DFT results

collision theory for hard spheres 5 Å across gives the gas-phase reaction Mo(cyclo[CH2CHCHCHCHCHCH])(CO)2 + SiH(OSiH3)3 → MoH(cyclo[CH2CHCHCHCHCHCH])(Si(OSiH3)3)(CO)2 (second reactant: a molecular model of a hydride; surface modeled: silica) (remark: not checked against measurements; no saddle was found, and the real rate may be far lower) a log10 of an upper bound on the high-pressure-limit rate coefficient in cm³ molecule⁻¹ s⁻¹ at 100 °C of -9.7, a log10 of an upper bound on the high-pressure-limit rate coefficient in cm³ molecule⁻¹ s⁻¹ at 200 °C of -9.6, a log10 of an upper bound on the high-pressure-limit rate coefficient in cm³ molecule⁻¹ s⁻¹ at 300 °C of -9.6 and a log10 of an upper bound on the high-pressure-limit rate coefficient in cm³ molecule⁻¹ s⁻¹ at 400 °C of -9.5.
collision-limit rate theory on r2SCAN-D4//ωB97X-D3(BJ) gives the gas-phase ligand exchange ScBr3 + Si2H6 → ScHBr2 + SiH3SiH2Br (remark: not checked against measurements; no saddle was found, and the real rate may be far lower) a log10 of an upper bound on the high-pressure-limit rate coefficient in cm³ molecule⁻¹ s⁻¹ at 100 °C of -28.4, a log10 of an upper bound on the high-pressure-limit rate coefficient in cm³ molecule⁻¹ s⁻¹ at 200 °C of -24.0, a log10 of an upper bound on the high-pressure-limit rate coefficient in cm³ molecule⁻¹ s⁻¹ at 300 °C of -21.1 and a log10 of an upper bound on the high-pressure-limit rate coefficient in cm³ molecule⁻¹ s⁻¹ at 400 °C of -19.0.
collision theory for hard spheres 5 Å across gives the gas-phase insertion reaction of SiH₂ with Al(CH₃)₂Cl giving Al(SiH₂CH₃)(CH₃)Cl (remark: not checked against measurements; no saddle was found, and the real rate may be far lower; may be far slower at low pressure) a log10 of an upper bound on the high-pressure-limit rate coefficient in cm³ molecule⁻¹ s⁻¹ at 100 °C of -9.3, a log10 of an upper bound on the high-pressure-limit rate coefficient in cm³ molecule⁻¹ s⁻¹ at 200 °C of -9.3, a log10 of an upper bound on the high-pressure-limit rate coefficient in cm³ molecule⁻¹ s⁻¹ at 300 °C of -9.2 and a log10 of an upper bound on the high-pressure-limit rate coefficient in cm³ molecule⁻¹ s⁻¹ at 400 °C of -9.2.
collision-limit rate theory on ωB97M-V//ωB97X-D3(BJ) predicts that the homogeneous gas-phase protolytic reaction between Al(CH₃)₂Cl and N₂H₄ producing Al(NH₂NH)(CH₃)₂ and HCl (remark: this method missed its lab check on rates; no saddle was found, and the real rate may be far lower; the pair may be trapped as a complex; a second search found a slower path, over a saddle) has a log10 of an upper bound on the high-pressure-limit rate coefficient in cm³ molecule⁻¹ s⁻¹ at 100 °C of -20.6, a log10 of an upper bound on the high-pressure-limit rate coefficient in cm³ molecule⁻¹ s⁻¹ at 200 °C of -18.4, a log10 of an upper bound on the high-pressure-limit rate coefficient in cm³ molecule⁻¹ s⁻¹ at 300 °C of -16.9 and a log10 of an upper bound on the high-pressure-limit rate coefficient in cm³ molecule⁻¹ s⁻¹ at 400 °C of -15.8.
collision theory for hard spheres 5 Å across predicts that the gas-phase ligand-exchange reaction AlH(CH₃)₂ + BH₃ → AlH₂(CH₃) + BH₂CH₃ (remark: not checked against measurements; no saddle was found, and the real rate may be far lower; the pair may be trapped as a complex) has a log10 of an upper bound on the high-pressure-limit rate coefficient in cm³ molecule⁻¹ s⁻¹ at 100 °C of -9.2, a log10 of an upper bound on the high-pressure-limit rate coefficient in cm³ molecule⁻¹ s⁻¹ at 200 °C of -9.1, a log10 of an upper bound on the high-pressure-limit rate coefficient in cm³ molecule⁻¹ s⁻¹ at 300 °C of -9.1 and a log10 of an upper bound on the high-pressure-limit rate coefficient in cm³ molecule⁻¹ s⁻¹ at 400 °C of -9.1.
collision-limit rate theory on r2SCAN-D4//ωB97X-D3(BJ) gives the gas-phase ligand exchange IrH(CO)4 + AlCl3 → IrCl(CO)4 + AlHCl2 (remark: not checked against measurements; no saddle was found, and the real rate may be far lower; one step's saddle wasn't found in DFT) a log10 of an upper bound on the high-pressure-limit rate coefficient in cm³ molecule⁻¹ s⁻¹ at 100 °C of -31.1, a log10 of an upper bound on the high-pressure-limit rate coefficient in cm³ molecule⁻¹ s⁻¹ at 200 °C of -26.4, a log10 of an upper bound on the high-pressure-limit rate coefficient in cm³ molecule⁻¹ s⁻¹ at 300 °C of -23.3 and a log10 of an upper bound on the high-pressure-limit rate coefficient in cm³ molecule⁻¹ s⁻¹ at 400 °C of -21.2.
collision-limit rate theory on ωB97M-V//ωB97X-D3(BJ) gives the gas-phase reaction Hf(N(CH3)2)4 + SiH(NH2)3 → HfH(N(CH3)2)3 + Si(NH2)3(N(CH3)2) (second reactant: a molecular model of a hydride on nitride; surface modeled: silicon nitride) (remark: not checked against measurements; no saddle was found, and the real rate may be far lower) a log10 of an upper bound on the high-pressure-limit rate coefficient in cm³ molecule⁻¹ s⁻¹ at 100 °C of -13.2, a log10 of an upper bound on the high-pressure-limit rate coefficient in cm³ molecule⁻¹ s⁻¹ at 200 °C of -12.4, a log10 of an upper bound on the high-pressure-limit rate coefficient in cm³ molecule⁻¹ s⁻¹ at 300 °C of -11.9 and a log10 of an upper bound on the high-pressure-limit rate coefficient in cm³ molecule⁻¹ s⁻¹ at 400 °C of -11.5.
collision-limit rate theory on CCSD(T)//ωB97X-D3(BJ) predicts that the gas-phase ligand-exchange reaction MoBr₄ + AlCl₃ → MoBr₃Cl + AlBrCl₂ (remark: not checked against measurements; no saddle was found, and the real rate may be far lower) has a log10 of an upper bound on the high-pressure-limit rate coefficient in cm³ molecule⁻¹ s⁻¹ at 100 °C of -10.2, a log10 of an upper bound on the high-pressure-limit rate coefficient in cm³ molecule⁻¹ s⁻¹ at 200 °C of -9.9, a log10 of an upper bound on the high-pressure-limit rate coefficient in cm³ molecule⁻¹ s⁻¹ at 300 °C of -9.8 and a log10 of an upper bound on the high-pressure-limit rate coefficient in cm³ molecule⁻¹ s⁻¹ at 400 °C of -9.7.
collision-limit rate theory on PBE0-D3(BJ)//ωB97X-D3(BJ) gives the oxidative addition RhCl(CO)₂(g) + SiH₂Cl₂(g) → RhH(SiHCl₂)Cl(CO)₂(g) (remark: the same calculation in ωB97M-V missed its lab check on rates; no saddle was found, and the real rate may be far lower; may be far slower at low pressure) a log10 of an upper bound on the high-pressure-limit rate coefficient in cm³ molecule⁻¹ s⁻¹ at 100 °C of -9.6, a log10 of an upper bound on the high-pressure-limit rate coefficient in cm³ molecule⁻¹ s⁻¹ at 200 °C of -9.5, a log10 of an upper bound on the high-pressure-limit rate coefficient in cm³ molecule⁻¹ s⁻¹ at 300 °C of -9.5 and a log10 of an upper bound on the high-pressure-limit rate coefficient in cm³ molecule⁻¹ s⁻¹ at 400 °C of -9.5.
collision-limit rate theory on PBE0-D3(BJ)//ωB97X-D3(BJ) predicts that the gas-phase ligand exchange Nb(CH3O)5 + Al(CH3)3 → Nb(CH3O)4(CH3) + Al(CH3O)(CH3)2 (remark: not checked against measurements; no saddle was found, and the real rate may be far lower; the pair may be trapped as a complex) has a log10 of an upper bound on the high-pressure-limit rate coefficient in cm³ molecule⁻¹ s⁻¹ at 100 °C of -9.5, a log10 of an upper bound on the high-pressure-limit rate coefficient in cm³ molecule⁻¹ s⁻¹ at 200 °C of -9.5, a log10 of an upper bound on the high-pressure-limit rate coefficient in cm³ molecule⁻¹ s⁻¹ at 300 °C of -9.5 and a log10 of an upper bound on the high-pressure-limit rate coefficient in cm³ molecule⁻¹ s⁻¹ at 400 °C of -9.4.
collision theory for hard spheres 5 Å across gives the gas-phase oxidative addition Ru(C6H6) + HI → RuH(C6H6)I (remark: not checked against measurements; no saddle was found, and the real rate may be far lower; needs a change of spin, so may be far slower; may be far slower at low pressure) a log10 of the upper-bound rate coefficient in cm³/(molecule·s) at the high-pressure limit (HPL) for the singlet route at 100 °C of -9.6, a log10 of the upper-bound rate coefficient in cm³/(molecule·s) at the high-pressure limit (HPL) for the singlet route at 200 °C of -9.5, a log10 of the upper-bound rate coefficient in cm³/(molecule·s) at the high-pressure limit (HPL) for the singlet route at 300 °C of -9.5 and a log10 of the upper-bound rate coefficient in cm³/(molecule·s) at the high-pressure limit (HPL) for the singlet route at 400 °C of -9.5.
collision theory for hard spheres 5 Å across gives the gas-phase ligand-exchange reaction RhCl(PF₃)₂ + AlH(CH₃)₂ → RhH(PF₃)₂ + Al(CH₃)₂Cl (remark: not checked against measurements; no saddle was found, and the real rate may be far lower; the pair may be trapped as a complex) a log10 of an upper bound on the high-pressure-limit rate coefficient in cm³ molecule⁻¹ s⁻¹ at 100 °C of -9.5, a log10 of an upper bound on the high-pressure-limit rate coefficient in cm³ molecule⁻¹ s⁻¹ at 200 °C of -9.4, a log10 of an upper bound on the high-pressure-limit rate coefficient in cm³ molecule⁻¹ s⁻¹ at 300 °C of -9.4 and a log10 of an upper bound on the high-pressure-limit rate coefficient in cm³ molecule⁻¹ s⁻¹ at 400 °C of -9.4.
collision-limit rate theory on ωB97M-V//ωB97X-D3(BJ) predicts that the gas-phase ligand-exchange reaction In(CH₃)₃ + Al(C₂H₅)₃ → In(C₂H₅)(CH₃)₂ + Al(C₂H₅)₂(CH₃) (remark: not checked against measurements; no saddle was found, and the real rate may be far lower) has a log10 of an upper bound on the high-pressure-limit rate coefficient in cm³ molecule⁻¹ s⁻¹ at 100 °C of -9.6, a log10 of an upper bound on the high-pressure-limit rate coefficient in cm³ molecule⁻¹ s⁻¹ at 200 °C of -9.6, a log10 of an upper bound on the high-pressure-limit rate coefficient in cm³ molecule⁻¹ s⁻¹ at 300 °C of -9.5 and a log10 of an upper bound on the high-pressure-limit rate coefficient in cm³ molecule⁻¹ s⁻¹ at 400 °C of -9.5.
collision-limit rate theory on ωB97M-V//ωB97X-D3(BJ) predicts that the gas-phase ligand-exchange reaction Al(CH₃)₂Cl + BH₃ → AlH(CH₃)₂ + BH₂Cl (remark: not checked against measurements; no saddle was found, and the real rate may be far lower) has a log10 of an upper bound on the high-pressure-limit rate coefficient in cm³ molecule⁻¹ s⁻¹ at 100 °C of -18.9, a log10 of an upper bound on the high-pressure-limit rate coefficient in cm³ molecule⁻¹ s⁻¹ at 200 °C of -16.7, a log10 of an upper bound on the high-pressure-limit rate coefficient in cm³ molecule⁻¹ s⁻¹ at 300 °C of -15.2 and a log10 of an upper bound on the high-pressure-limit rate coefficient in cm³ molecule⁻¹ s⁻¹ at 400 °C of -14.2.
collision-limit rate theory on PW6B95-D3(BJ)//ωB97X-D3(BJ) gives the gas-phase insertion reaction of SiCl₂ with HfI₄ giving Hf(SiCl₂I)I₃ (remark: the same calculation in ωB97M-V missed its lab check on rates; no saddle was found, and the real rate may be far lower; may be far slower at low pressure; the bond is only partly broken in the product) a log10 of an upper bound on the high-pressure-limit rate coefficient in cm³ molecule⁻¹ s⁻¹ at 100 °C of -9.6, a log10 of an upper bound on the high-pressure-limit rate coefficient in cm³ molecule⁻¹ s⁻¹ at 200 °C of -9.6, a log10 of an upper bound on the high-pressure-limit rate coefficient in cm³ molecule⁻¹ s⁻¹ at 300 °C of -9.6 and a log10 of an upper bound on the high-pressure-limit rate coefficient in cm³ molecule⁻¹ s⁻¹ at 400 °C of -9.7.
collision-limit rate theory on PW6B95-D3(BJ)//ωB97X-D3(BJ) predicts that the gas-phase ligand exchange Hf(CH3O)4 + Al(CH3)3 → Hf(CH3O)3(CH3) + Al(CH3O)(CH3)2 (remark: not checked against measurements; no saddle was found, and the real rate may be far lower; one step's saddle wasn't found in DFT; the pair may be trapped as a complex) has a log10 of an upper bound on the high-pressure-limit rate coefficient in cm³ molecule⁻¹ s⁻¹ at 100 °C of -12.2, a log10 of an upper bound on the high-pressure-limit rate coefficient in cm³ molecule⁻¹ s⁻¹ at 200 °C of -11.3, a log10 of an upper bound on the high-pressure-limit rate coefficient in cm³ molecule⁻¹ s⁻¹ at 300 °C of -10.7 and a log10 of an upper bound on the high-pressure-limit rate coefficient in cm³ molecule⁻¹ s⁻¹ at 400 °C of -10.3.
collision theory for hard spheres 5 Å across gives the gas-phase oxidative addition Rh(MeCp) + H2 → RhH2(MeCp) (remark: not checked against measurements; no saddle was found, and the real rate may be far lower; needs a change of spin, so may be far slower; may be far slower at low pressure) a log10 of the upper-bound rate coefficient in cm³/(molecule·s) at the high-pressure limit (HPL) for the singlet route at 100 °C of -8.8, a log10 of the upper-bound rate coefficient in cm³/(molecule·s) at the high-pressure limit (HPL) for the singlet route at 200 °C of -8.8, a log10 of the upper-bound rate coefficient in cm³/(molecule·s) at the high-pressure limit (HPL) for the singlet route at 300 °C of -8.7 and a log10 of the upper-bound rate coefficient in cm³/(molecule·s) at the high-pressure limit (HPL) for the singlet route at 400 °C of -8.7.
collision-limit rate theory on r2SCAN-D4//ωB97X-D3(BJ) predicts that the gas-phase ligand-exchange reaction AlF₃ + AlCl₃ → AlClF₂ + AlCl₂F (remark: not checked against measurements; no saddle was found, and the real rate may be far lower; the pair may be trapped as a complex) has a log10 of an upper bound on the high-pressure-limit rate coefficient in cm³ molecule⁻¹ s⁻¹ at 100 °C of -9.5, a log10 of an upper bound on the high-pressure-limit rate coefficient in cm³ molecule⁻¹ s⁻¹ at 200 °C of -9.5, a log10 of an upper bound on the high-pressure-limit rate coefficient in cm³ molecule⁻¹ s⁻¹ at 300 °C of -9.4 and a log10 of an upper bound on the high-pressure-limit rate coefficient in cm³ molecule⁻¹ s⁻¹ at 400 °C of -9.4.
collision theory for hard spheres 5 Å across predicts that the gas-phase insertion InF3 + SiCl2 → In(SiCl2F)F2 (remark: not checked against measurements; no saddle was found, and the real rate may be far lower; may be far slower at low pressure) has a log10 of an upper bound on the high-pressure-limit rate coefficient in cm³ molecule⁻¹ s⁻¹ at 100 °C of -9.6, a log10 of an upper bound on the high-pressure-limit rate coefficient in cm³ molecule⁻¹ s⁻¹ at 200 °C of -9.5, a log10 of an upper bound on the high-pressure-limit rate coefficient in cm³ molecule⁻¹ s⁻¹ at 300 °C of -9.5 and a log10 of an upper bound on the high-pressure-limit rate coefficient in cm³ molecule⁻¹ s⁻¹ at 400 °C of -9.4.
collision-limit rate theory on PBE0-D3(BJ)//ωB97X-D3(BJ) gives the gas-phase ligand-exchange reaction TiBr₄ + AlH(CH₃)₂ → TiHBr₃ + Al(CH₃)₂Br (remark: not checked against measurements; no saddle was found, and the real rate may be far lower) a log10 of an upper bound on the high-pressure-limit rate coefficient in cm³ molecule⁻¹ s⁻¹ at 100 °C of -9.7, a log10 of an upper bound on the high-pressure-limit rate coefficient in cm³ molecule⁻¹ s⁻¹ at 200 °C of -9.6, a log10 of an upper bound on the high-pressure-limit rate coefficient in cm³ molecule⁻¹ s⁻¹ at 300 °C of -9.5 and a log10 of an upper bound on the high-pressure-limit rate coefficient in cm³ molecule⁻¹ s⁻¹ at 400 °C of -9.5.
collision-limit rate theory on r2SCAN-D4//ωB97X-D3(BJ) gives the gas-phase ligand-exchange reaction HfF₄ + AlI₃ → HfF₃I + AlFI₂ (remark: not checked against measurements; no saddle was found, and the real rate may be far lower; the pair may be trapped as a complex) a log10 of an upper bound on the high-pressure-limit rate coefficient in cm³ molecule⁻¹ s⁻¹ at 100 °C of -9.8, a log10 of an upper bound on the high-pressure-limit rate coefficient in cm³ molecule⁻¹ s⁻¹ at 200 °C of -9.8, a log10 of an upper bound on the high-pressure-limit rate coefficient in cm³ molecule⁻¹ s⁻¹ at 300 °C of -9.7 and a log10 of an upper bound on the high-pressure-limit rate coefficient in cm³ molecule⁻¹ s⁻¹ at 400 °C of -9.7.
collision-limit rate theory on PW6B95-D3(BJ)//ωB97X-D3(BJ) predicts that the gas-phase ligand-exchange reaction TiF₄ + AlCl₃ → TiClF₃ + AlCl₂F (remark: not checked against measurements; no saddle was found, and the real rate may be far lower) has a log10 of an upper bound on the high-pressure-limit rate coefficient in cm³ molecule⁻¹ s⁻¹ at 100 °C of -9.6, a log10 of an upper bound on the high-pressure-limit rate coefficient in cm³ molecule⁻¹ s⁻¹ at 200 °C of -9.6, a log10 of an upper bound on the high-pressure-limit rate coefficient in cm³ molecule⁻¹ s⁻¹ at 300 °C of -9.5 and a log10 of an upper bound on the high-pressure-limit rate coefficient in cm³ molecule⁻¹ s⁻¹ at 400 °C of -9.5.
collision-limit rate theory on PBE0-D3(BJ)//ωB97X-D3(BJ) predicts that the homogeneous gas-phase protolytic reaction between ScBr₃ and HI producing ScBr₂I and HBr (remark: the same calculation in ωB97M-V missed its lab check on rates; no saddle was found, and the real rate may be far lower) has a log10 of an upper bound on the high-pressure-limit rate coefficient in cm³ molecule⁻¹ s⁻¹ at 100 °C of -10.6, a log10 of an upper bound on the high-pressure-limit rate coefficient in cm³ molecule⁻¹ s⁻¹ at 200 °C of -10.3, a log10 of an upper bound on the high-pressure-limit rate coefficient in cm³ molecule⁻¹ s⁻¹ at 300 °C of -10.1 and a log10 of an upper bound on the high-pressure-limit rate coefficient in cm³ molecule⁻¹ s⁻¹ at 400 °C of -10.0.
collision theory for hard spheres 5 Å across predicts that the gas-phase ligand exchange Al(CH3)2Cl + AlCl3 → Al(CH3)Cl2 + Al(CH3)Cl2 (remark: not checked against measurements; no saddle was found, and the real rate may be far lower) has a log10 of an upper bound on the high-pressure-limit rate coefficient in cm³ molecule⁻¹ s⁻¹ at 100 °C of -9.5, a log10 of an upper bound on the high-pressure-limit rate coefficient in cm³ molecule⁻¹ s⁻¹ at 200 °C of -9.5, a log10 of an upper bound on the high-pressure-limit rate coefficient in cm³ molecule⁻¹ s⁻¹ at 300 °C of -9.4 and a log10 of an upper bound on the high-pressure-limit rate coefficient in cm³ molecule⁻¹ s⁻¹ at 400 °C of -9.4.